otherwise H-covered Si(110), reaction SiH2CH3* + H* → SiH2* + CH4(g) (elimination from an adsorbed fragment; the group's CH3 leaves with the other site's H) at two bonded surface atoms (Si-SiH2CH3 and Si-H), 1.25 nm² cell by transition-state theory on HSE06-D3(BJ)//r2SCAN+rVV10 with a CCSD(T) cluster correction (remark: not checked against measurements) => base-10 logarithm of the rate constant in s⁻¹ for crossing the activation barrier at 400 °C -9.3, base-10 logarithm of the rate constant in s⁻¹ for crossing the activation barrier at 600 °C -4.0, base-10 logarithm of the rate constant in s⁻¹ for crossing the activation barrier at 800 °C -0.7, base-10 logarithm of the rate constant in s⁻¹ for crossing the activation barrier at 1000 °C 1.6
non-crystalline SiO₂ with 4.1 surface OH per nm², reaction O-H* + SiCl4 → O-SiCl3* + HCl (first ligand exchange), lateral cell area of 1.45 nm² by transition-state theory on r2SCAN+rVV10 (remark: this method missed its lab check on barriers; one patch of a glass that a learned potential made) => log10[k(300 °C)/s⁻¹], starting from the adsorbed state 1.4, log10[k(400 °C)/s⁻¹], starting from the adsorbed state 2.8
Si(001)-(2×1) with first-layer atoms of Ge and all other surface sites capped by H, reaction AsHC(CH3)3* → AsH2* + CH2C(CH3)2(g) (β-hydride elimination; the group's β H atom goes to the As atom that bore the alkyl) at the two atoms of one dimer (Ge-AsHC(CH3)3 and Ge-H), lateral cell area of 2.36 nm² by transition-state theory on r2SCAN+rVV10 (remark: not checked against measurements; a lower path may exist; a structure isn't fully relaxed) => log₁₀ of the first-order rate constant for barrier crossing at 400 °C, in s⁻¹ -1.7, log₁₀ of the first-order rate constant for barrier crossing at 600 °C, in s⁻¹ 2.0, log₁₀ of the first-order rate constant for barrier crossing at 800 °C, in s⁻¹ 4.3, log₁₀ of the first-order rate constant for barrier crossing at 1000 °C, in s⁻¹ 5.8